Computed values

BaRh2Zn3 [No. 191] | r2SCAN+rVV10 | density: 8.04 g/cm³ | energy above competing phases: 37 meV/atom | cohesive energy: 3.53 eV/atom | states at Fermi level: 0.25 per eV per atom
Cs2SrI4 [No. 139] | r²SCAN | formation energy: -1.85 eV per atom